DFT results

Ag2HgSnSe4 [Pmn21] was studied in the study of doping limits (r²SCAN+rVV10, against HSE06's band edges), where its n-type doping limit below the conduction-band bottom equals -0.22 eV, its p-type doping limit above the valence-band top equals 0.17 eV and its lower doping limit equals -0.22 eV.
AgAl2CuTe4 [I-4, No. 82] was studied in r²SCAN, where its magnetic moment equals 0.00 μB/atom.
Bi3O12SbW2 [P1, No. 1] was studied in r²SCAN+U, where its flatness of the equilibrium shape equals 1.013 and its share of the equilibrium shape on its main form of face equals 22 %.
Within r²SCAN+rVV10, Ac5GeTe4 [I4/m, No. 87] is found to have a formation energy of -1.68 eV/atom.
Experimentally, RhSn2 (CoGe2 type) has a density of 9.39 g/cm³ (low-temperature form). RhSn2 [I4/mcm, No. 140] was studied in r²SCAN+rVV10, where its density equals 9.68 g/cm³, its energy above competing phases equals 38 meV/atom, its cohesive energy equals 4.65 eV/atom and its states at Fermi level equals 0.39 per eV per atom.
Measurements on BFe2 (I4/mcm) find a density of 7.34 g/cm³ (tetragonal). Within GGA-PBEsol, BFe2 [I4/mcm, No. 140] is found to have a density of 7.88 g/cm³, an energy above competing phases of -53 meV/atom and a states at Fermi level of 0.84 per eV per atom.
Mg2FeF6 [P42/mnm] was studied in r²SCAN+U, where its density equals 3.56 g/cm³ and its energy above competing phases equals 6 meV/atom.
Within HISS, BeCa3N2O [P4/mmm, No. 123] is found to have a calculated band gap by HISS of 2.90 eV and a calculated excess of the least direct gap over the band gap by HISS of 0.07 eV.
AuO4P [C2/c, No. 15] was studied in HSE06 with spin-orbit coupling where it matters, at 300 K, where its density-of-states mass of the electrons in HSE06 equals 4.61 mₑ.
Within r²SCAN, an interstitial fluorine atom in Al4C4Hf [P-3m1, No. 164] is found to have a binding energy of one added F atom of 1.28 eV, a volume that one added F atom takes up of 7.2 Å³ and a change of the cell's net moment with one F atom added of 0.00 μB.
Within learned potential, on a structure that it relaxed and DFT didn't, tetragonal spinel Cu2GeO4(112) surface (slab: large) is found to have an adsorption energy of H2O by a learned potential, on a structure that it relaxed and DFT didn't of -1.82 eV, an adsorption energy of NH3 by a learned potential, on a structure that it relaxed and DFT didn't of -2.24 eV and an adsorption energy of H2O less that of NH3 by a learned potential, on a structure that it relaxed and DFT didn't of 0.421 eV.
Al6Mg4O12Se [I-43m, No. 217] was studied in r²SCAN, where its magnetic moment equals 0.00 μB/atom.